DFT results

RPBE run on (111) face-centered cubic lanthanum metal surface finished: adsorption energy of H by RPBE = -0.68 eV, adsorption energy of OH by RPBE = -1.88 eV, adsorption energy of H less that of OH by RPBE = 1.20 eV
RPBE run on (001) Hf7Zn6 surface in I4/mmm finished: adsorption energy of H by RPBE = -0.63 eV